| Compound | System | Functional | Remark | Result |
|---|---|---|---|---|
| thermal atomic layer deposition of TiSi₂ from Ti[N(CH₃)₂]4 and then SiH₃Cl on the silicon-terminated C54-TiSi₂(111) surface | doses: 10 Pa for 2 s then 100 Pa for 10 s, with 5 s purges | a mean-field microkinetic model on r2SCAN+rVV10//rev-vdW-DF2 (worse than guessing on published processes) | this model missed its lab check; growth from the precursor alone may be false; the model has no sink for the precursor's carbon, so any that stays limits growth; saturation is unsure, as dense layers rebuild the surface; no growth of TiSi2, with solid SiC favoured; that may be false, as this functional puts deposition too far uphill; the precursor alone deposits more if its residues can form a compound | net Si growth per cycle (300 °C) 0.0078 atoms/nm²; net Ti growth per cycle (300 °C) 0.00 atoms/nm²; net Si growth per cycle (400 °C) 0.011 atoms/nm²; net Ti growth per cycle (400 °C) 0.0056 atoms/nm² |
| thermal ALD process for WSi₂ with WBr₅ as the first precursor and SiH₄ as the second reactant on Si-terminated tetragonal WSi₂(112) | doses: 10 Pa for 2 s then 100 Pa for 10 s, with 5 s purges | a mean-field microkinetic model on r2SCAN+rVV10//rev-vdW-DF2 (worse than guessing on published processes) | this model missed its lab check; growth from the precursor alone may be false; some by-products' volatility is assumed; saturation is unsure, as dense layers rebuild the surface; self-limited growth; the amount may depend on the film's assumed reach | net Si growth per cycle (400 °C) 5.8 atoms/nm²; net W growth per cycle (400 °C) 2.9 atoms/nm² |
| thermal ALD of TaSi2 on Si-terminated TaSi2(10-12) from Ta((CH3)3CN)(N(CH3)2)3, then Si3H8 | doses: 10 Pa for 2 s then 100 Pa for 10 s, with 5 s purges | a mean-field microkinetic model on r2SCAN+rVV10//rev-vdW-DF2 (worse than guessing on published processes) | this model missed its lab check; growth from the precursor alone may be false; the model has no sink for the precursor's carbon, so any that stays limits growth; saturation is unsure, as dense layers rebuild the surface; no growth of TaSi2, with solid Si3N4 favoured; that may be false, as this functional puts deposition too far uphill | net Si growth per cycle (100 °C) 0.00 atoms/nm²; net Ta growth per cycle (100 °C) 0.00 atoms/nm²; net Si growth per cycle (200 °C) 0.00 atoms/nm²; net Ta growth per cycle (200 °C) 0.00 atoms/nm² |